First-principles data

* ScGd3O6 (Cmc21): r2SCAN ∂Eg/∂p -4.1 meV/GPa, calculated ∂Eg/∂(ln V) 0.58 eV, calculated rate of change of the minimum vertical gap with the natural logarithm of volume 0.61 eV, logarithmic volume derivative of the magnetic moment 0.02, modulus of hydrostatic compression 141 GPa